Simulation summary

| Crystal | Symmetry | System | Theory | Remark | Result |
|---|---|---|---|---|---|
| Fe₃V | Pm-3m | +1% strain applied along the [111] axis | CHGNet 0.3.0 (machine-learned potential) | without LO-TO splitting | top optical phonon 246 cm-1 |
| CuAgBr₆ | P312 | - | PBEsol+DMFT | - | largest lasting moment of a d shell in the paramagnet 0.009 μB; largest instantaneous moment of a d shell 0.265 μB; mass enhancement of the quasiparticles 1.000 |
| BaPo | Fm-3m | - | GGA-PBEsol | - | volume 44 Å³/atom |
| SrMgAl2Ge2 | P-3m1 | - | MS0 | doubtful: it includes the strain energy of another functional's geometry | energy of formation -0.3 eV/atom |
| SnSTe | P6₃mc | - | mBEEF | - | density of states within about 0.2 eV of the Fermi level 0.191 states/eV per atom |
| MgCdZnS3 | P1 | - | r²SCAN | without LO-TO splitting | top optical phonon 354 cm-1 |
| ZrTaSnS6 | P3m1 | at 1 GPa | r2SCAN+D3(BJ) | - | lowest optical phonon at the zone centre (negative if imaginary) 27.06 cm⁻¹ |
| HfTa2Nb3C6 | P4/mmm | - | r²SCAN | - | density of states within about 0.4 eV of the Fermi level 0.324 states/eV per atom |
| Sn₇Ge | Cm | under 4 GPa | GGA-PBEsol | - | volume 31 Å³/atom |
| AlIr₂NbSr | I-4m2 | - | r²SCAN | - | energy of formation -0.6 eV/atom |
| NbWC | P4/nmm | - | GGA-PBEsol | without LO-TO splitting | top optical phonon 712 cm-1 |
| Hg₄ZnSe₅ | I-4 | - | HISS+SOC | - | volume 27 Å³/atom |
| Al₂CdZn₂ | I4/mmm | fixed Zn₂InAl₂ cell | HSE | - | density of states within about 0.2 eV of the Fermi level 0.320 states/eV per atom |
| GaInCu₂S₄ | I-4 | -1.5% strain applied along the [110] axis | r²SCAN | without LO-TO splitting | top optical phonon 344 cm-1 |
| Se₄I₄Br₃Cl | P1 | - | LDA | doubtful: it includes the strain energy of another functional's geometry | energy of mixing from SeICl and SeIBr in the P1 structure 3.693 meV/atom |
| SnScMg₂ | P4/mmm | +2.4% (001) biaxial strain | WC | - | density of states within about 0.2 eV of the Fermi level 0.399 states/eV per atom; mean Fermi velocity 6.138 10⁵ m/s; energy relative to the unstrained cell 10.51 meV/atom; mean in-plane stress, positive in tension 3.103 GPa |
| GaPt₂Zr₂Sb | I-42d | - | GGA-PBEsol | doubtful | mean electronic relative permittivity 17.63; mean lattice thermal conductivity at 300 K 12.51 W/(m K); lattice thermal conductivity across the c axis at 300 K 12.45 W/(m K); lattice thermal conductivity along the c axis at 300 K 12.62 W/(m K); mean lattice thermal conductivity at 300 K with a single isotope of each element 12.74 W/(m K); long-wavelength refractive index (mean over directions) 4.199 |
| Ca4As2BrI | R-3m | - | HLE17 | - | calculated band gap 2.1 eV |
| CdSr₂O₃ | P-3m1 | - | GGA-PBEsol | without LO-TO splitting | top optical phonon 437 cm-1 |
| ZnHfF6 | R-3 | - | r²SCAN | - | static permittivity 7 |
| RuCoMo₄Nb₆ | I4/mmm | - | vdW-DF-cx | doubtful: it includes the strain energy of another functional's geometry | energy of formation -0.1 eV/atom |
| Mo2TiTe6 | C2/m | - | r2SCAN+rVV10 | - | lowest optical phonon at the zone centre (negative if imaginary) -50.57 cm⁻¹ |
| Sr₄BaN₂Te₂ | C2/m | - | HSE | - | lowest optical phonon at the zone centre (negative if imaginary) 52.38 cm⁻¹ |
| NiAs-type TiSe | - | -2% (11-20) biaxial strain | GGA-PBEsol | - | calculated band gap 0.0 eV |